Simulation summary

MACE-MPA-0 (machine-learned potential) run on (100) AuCuSn surface [I4/mmm, No. 139], t_film = 6.1 Å finished: surface energy γ = 0.67 J/m²
r2SCAN+SOC run on (100) BaInPdSn₂ surface [I4mm, No. 107], t_film = 7.3 Å (remark: doubtful: it includes the strain energy of another functional's geometry) finished: surface energy γ = 0.68 J/m²
r2SCAN+SOC run on (010) LaPd₂Sn₂ surface [C2/m, No. 12], t_film = 13.6 Å (remark: doubtful: it includes the strain energy of another functional's geometry) finished: surface energy γ = 1.21 J/m²
HSE06 hybrid DFT run on (11-20) AsPtSr surface [P-6m2, No. 187], t_film = 6.4 Å (remark: doubtful: it includes the strain energy of another functional's geometry) finished: surface energy γ = 1.01 J/m²
HSE06 hybrid DFT run on (010) Bi₃S₃Se surface [P2₁/m, No. 11], t_film = 3.8 Å (remark: doubtful: it includes the strain energy of another functional's geometry) finished: surface energy γ = 0.14 J/m²
BEEF-vdW run on SrCu [R-3m], (11-20) surface, 4.3 Å film (remark: doubtful: it includes the strain energy of another functional's geometry) finished: surface energy γ = 0.58 J/m²
SevenNet-0 (machine-learned potential) run on (10-10) F₆MgZn₂ surface [P-31m, No. 162], t_film = 13.3 Å finished: surface energy γ = 0.65 J/m²
PET-OMat-S (machine-learned potential) run on (100) Ga₄InP₅ surface [I-4m2, No. 119], t_film = 5.9 Å finished: surface energy γ = 0.74 J/m²
optPBE-vdW run on (001) OZn₂Zr₃ surface [P4₁32, No. 213], t_film = 3.6 Å (remark: doubtful: it includes the strain energy of another functional's geometry) finished: surface energy γ = 1.83 J/m²
DFT (PBEsol) run on (010) AgCdInSe₃ surface [Cm, No. 8], t_film = 8.5 Å finished: surface energy γ = 0.31 J/m²
r2SCAN+SOC run on V4Mo5 [I4/mmm], (110) surface, 6.5 Å film (remark: doubtful: it includes the strain energy of another functional's geometry) finished: surface energy γ = 2.98 J/m²
r2SCAN meta-GGA run on (100) Cd₂SeTe₂Zn surface [I-4m2, No. 119], t_film = 8.8 Å finished: surface energy γ = 0.30 J/m²
DFT (PBEsol) run on (100) Hg₃Te₅Zn₂ surface [C2, No. 5], t_film = 10.0 Å finished: surface energy γ = 0.46 J/m²
r2SCAN meta-GGA run on (10-11) AlB2-type B₂Cr surface [P6/mmm, No. 191], t_film = 5.8 Å (remark: doubtful: it includes the strain energy of another functional's geometry) finished: surface energy γ = 1.88 J/m²
r2SCAN meta-GGA run on (11-20) beta-CNb₂ surface [P-31m, No. 162], t_film = 5.4 Å finished: surface energy γ = 3.32 J/m²
r2SCAN meta-GGA run on (11-20) Fe₂MnNi surface [P-6m2, No. 187], t_film = 4.9 Å (remark: doubtful) finished: surface energy γ = 1.85 J/m²
rev-vdW-DF2 run on (100) CaP₂SrZn surface [Cmc2₁, No. 36], t_film = 8.2 Å (remark: doubtful: it includes the strain energy of another functional's geometry) finished: surface energy γ = 1.12 J/m²
DFT (PBEsol) run on (10-10) Ag₆BaSr₂ surface [P6/mmm, No. 191], t_film = 21.4 Å finished: surface energy γ = 0.78 J/m²
HSE06 hybrid DFT run on (100) CaGaGeRh₂ surface [I4mm, No. 107], t_film = 8.3 Å (remark: doubtful: it includes the strain energy of another functional's geometry) finished: surface energy γ = 1.54 J/m²
r2SCAN meta-GGA run on LaIrGeN [P4/nmm], (100) surface, 10.1 Å film finished: surface energy γ = 1.41 J/m²
SOGGA run on (11-20) Ag₆AlIn surface [R-3, No. 148], t_film = 7.6 Å (remark: doubtful: it includes the strain energy of another functional's geometry) finished: surface energy γ = 1.07 J/m²
HSE06 hybrid DFT run on SrCu2In5 [C2/m], (001) surface, 8.1 Å film (remark: doubtful: it includes the strain energy of another functional's geometry) finished: surface energy γ = 0.68 J/m²
PET-MAD-S 1.6 (machine-learned potential) run on Bi2SbTe [R-3m], (11-20) surface, 6.9 Å film finished: surface energy γ = 0.51 J/m²
DFT (PBEsol) run on (010) MnN₃SrZr surface [P2₁/m, No. 11], t_film = 9.9 Å (remark: doubtful) finished: surface energy γ = 1.51 J/m²
PET-OMat-S (machine-learned potential) run on B2PAs [I-42d], (110) surface, 6.6 Å film finished: surface energy γ = 1.67 J/m²
PET-OMat-S (machine-learned potential) run on Ti2Al [P63/mmc], (10-10) surface, 11.7 Å film finished: surface energy γ = 2.11 J/m²
DFT-LDA run on SnTe5 [P2/m], (100) surface, 21.9 Å film (remark: doubtful: it includes the strain energy of another functional's geometry) finished: surface energy γ = 0.41 J/m²
AM05 run on (110) Au₈Cu₂Mn surface [C2/m, No. 12], t_film = 7.7 Å (remark: doubtful: it includes the strain energy of another functional's geometry) finished: surface energy γ = 1.68 J/m²
r2SCAN meta-GGA run on (11-20) GaSc₃Zn₂ surface [P-3m1, No. 164], t_film = 9.3 Å finished: surface energy γ = 1.43 J/m²
r2SCAN meta-GGA run on UPt2Sn [P63/mmc], (11-20) surface, 6.2 Å film (remark: doubtful: it includes the strain energy of another functional's geometry) finished: surface energy γ = 1.11 J/m²
HSEsol run on (11-20) La₂SbSe surface [R-3m, No. 166], t_film = 6.6 Å (remark: doubtful: it includes the strain energy of another functional's geometry) finished: surface energy γ = 1.03 J/m²
HSE06 hybrid DFT run on YSc2Al6 [P6/mmm], (10-10) surface, 13.4 Å film (remark: doubtful: it includes the strain energy of another functional's geometry) finished: surface energy γ = 1.33 J/m²